Computed values

Crystal, Space group, System, Functional, Remark, Result
Te₈VW₃, P6̄m2, -, rev-vdW-DF2, -, energy of formation -0.1 eV/atom
CdHg4S5, I-4, -, DFT-PBEsol, -, elastic constant C44 24.59 GPa; Poisson's ratio (Hill average) 0.378; longitudinal speed of sound in a polycrystal 3.411 km/s; transverse speed of sound in a polycrystal 1.511 km/s; elastic Debye temperature 172.7 K
Al₆Co₅Ru, Cmmm, -, DFT-PBEsol, -, density of states within about 0.4 eV of the Fermi level 0.370 states/eV per atom; shear modulus (Hill average) 131.1 GPa; Young's modulus (Hill average) 322.2 GPa; Poisson's ratio (Hill average) 0.229; longitudinal speed of sound in a polycrystal 7.487 km/s; transverse speed of sound in a polycrystal 4.441 km/s
Ba2InSnAs, P21/m, -, MACE-MPA-0 (machine-learned potential), -, shear modulus (Hill average) 16.22 GPa; Young's modulus (Hill average) 40.45 GPa; Poisson's ratio (Hill average) 0.247; longitudinal speed of sound in a polycrystal 2.979 km/s; transverse speed of sound in a polycrystal 1.727 km/s; elastic Debye temperature 173.4 K
Ga₂Lu, P6/mmm, -, DFT-r2SCAN, -, density 9.264 g/cm³; mean distance to the nearest neighbour 2.671 Å; lattice constant a 4.305 Å; lattice constant c 3.511 Å; mean distance from the Ga site to its 3 nearest neighbours 2.485 Å
Ca₄O₅Pb, I4, -, SevenNet-0 (machine-learned potential), without LO-TO splitting, top optical phonon 395 cm-1
Br₄Rb₂S, I4/mmm, +4.5% shear strain between [100] and [001], PET-OMat-S (machine-learned potential), -, energy relative to the unstrained cell 1.000 meV/atom; shear stress 0.179 GPa
Cr₃Hf₂N₇Ti₂, R3m, -, DFT-r2SCAN, doubtful, calculated band gap 0.0 eV
InGaSb2, P3m1, -, vdW-DF2, -, volume 37 Å³/atom
C₂₃H₁₁F₅O₂S₂, P1̄, at 0.5 GPa, rVV10, -, calculated band gap 1.5 eV
Fe9Al8In4, P1, +0.75% biaxial strain in the (100) plane, DFT-PBEsol, -, longest distance from In to its first shell of neighbours 3.323 Å; strain normal to the (100) plane -0.521 %
Mo₃TaTi₂, I4/mmm, -, PET-MAD-S 1.6 (machine-learned potential), -, volume 16 Å³/atom
Au₃Ti₂, Cmcm, -, vdW-DF, -, net moment 0.3 μB/atom
Co₃FeNi₂, Amm2, -, EAM (force field), -, shear modulus (Hill average) 62.01 GPa; Young's modulus (Hill average) 165.7 GPa; Poisson's ratio (Hill average) 0.336; longitudinal speed of sound in a polycrystal 5.365 km/s; transverse speed of sound in a polycrystal 2.667 km/s; elastic Debye temperature 399.3 K
Co₅Cu, Cmmm, +0.75% biaxial strain in the (100) plane, DFT-PBEsol, -, "density of states within about 0.2 eV of the Fermi level 1.052 states/eV per atom; spin polarisation near the Fermi level -68.47 %; largest spin moment on one atom 1.694 μB; energy relative to the unstrained cell 1.045 meV/atom; mean in-plane stress, positive in tension 1.976 GPa"
NiCuAl4, C2/m, -, DFT-r2SCAN, -, mean distance from the Ni site to its 10 nearest neighbours 2.642 Å